First-principles data

## AuCu2SiS4 (I-42m), (100) surface, 8.0 Å film
GGA-PBEsol results
work function: 6.06 eV

## CuTiZr (#107), (100) facet, film 9.2 angstroms in thickness
r2SCAN+SOC results
work function: 3.57 eV

## AlPtTh (#189), (10-10) facet, film 18.7 angstroms in thickness
r2SCAN+SOC results
work function: 2.97 eV

## hcp Hf (P63/mmc), (0001) surface, 12.5 Å film
rSCAN results
work function: 4.59 eV
measured: Hf (hcp, P63/mmc): work function 3.9 eV (photoemission)

## Ni2Sc3Mg (#123), (110) facet, film 6.7 angstroms in thickness
HSE results
work function: 3.43 eV

## Pd5Se2 (#15), (001) facet, film 10.9 angstroms in thickness
HSE results
work function: 5.15 eV

## ZnNiBaAs2 (#119), (100) facet, film 6.1 angstroms in thickness
GGA-PBEsol results
work function: 3.76 eV

## ZnRh5, slab model of the (101) surface, slab thickness ca. 10 Å, Miller indices {331} referred to the underlying cubic lattice
HSE12s results
work function: 4.59 eV

## Ti2NbGe2 (P4/mbm), (100) surface, 6.8 Å film
GGA-PBEsol results
work function: 4.14 eV

## Ca4Pt3 (R-3m), (0001) surface, 7.9 Å film
r2SCAN+SOC results
work function: 2.42 eV

## Mo2RuNi (I4/mmm), (100) surface, 3.8 Å film
GGA-PBEsol results
work function: 4.45 eV

## PdSe (R3m), (11-20) surface, 21.2 Å film
r²SCAN results
work function: 5.25 eV

## Mg2Sc2Co (I4/mmm), (001) surface, 10.0 Å film
GGA-PBEsol results
work function: 3.38 eV

## RuIr2Co, (100) film, about 8 Å thick ({110} on the underlying tetragonal axes)
GGA-PBEsol results
remark: doubtful
work function: 5.31 eV

## Al3AgTa2 (#194), (10-10) facet, film 9.0 angstroms in thickness
r2SCAN+SOC results
work function: 4.31 eV

## AlRh5Ti4 (#123), (110) facet, film 8.2 angstroms in thickness
AM05 results
work function: 3.87 eV

## Ga2PdHf6 (#189), (10-10) facet, film 6.7 angstroms in thickness
LDA results
work function: 3.84 eV

## Ag4LaMg5 (#123), (110) facet, film 9.3 angstroms in thickness
HSE results
work function: 3.70 eV

## CoRu7 (#187), (11-20) facet, film 4.0 angstroms in thickness
GGA-PBEsol results
work function: 4.50 eV

## PtCaP (#187), (11-20) facet, film 16.1 angstroms in thickness
v2-sregTM results
work function: 3.91 eV

## Ni3Cu (R-3m), (11-20) surface, 7.4 Å film
BEEF-vdW results
work function: 4.60 eV

## MgB4 (Pnma), (001) surface, 11.1 Å film
GGA-PBEsol results
remark: doubtful
work function: 3.86 eV

## TaNbVW (F-43m), (110) surface, 9.0 Å film
r2SCAN+SOC results
work function: 4.72 eV

## Pd2Ca2Sr (#127), (100) facet, film 3.9 angstroms in thickness
WC results
work function: 1.46 eV

## Ir2SrAs2 (#139), (100) facet, film 8.1 angstroms in thickness
HSE results
work function: 3.91 eV

## HfNiSi2 (P4/nmm), (100) surface, 14.6 Å film
GGA-PBEsol results
work function: 4.42 eV

## AgZr4 (#87), (110) facet, film 10.0 angstroms in thickness
GGA-PBEsol results
work function: 3.43 eV

## Sc2MnRh3 (Cmmm), (010) surface, 6.6 Å film
GGA-PBEsol results
work function: 4.17 eV

## AlRh5 (#123), (110) facet, film 7.7 angstroms in thickness
r²SCAN results
work function: 5.04 eV

## AuPdSc2 (#123), (110) facet, film 9.4 angstroms in thickness
MS-PBEl results
work function: 3.38 eV

## Ga4Mn3 (#166), (10-11) facet, film 7.1 angstroms in thickness
GGA-PBEsol results
work function: 4.15 eV

## ordered IrIn0.2Ga0.8 (#123), (101) facet, film 11.8 angstroms in thickness
LDA results
work function: 4.36 eV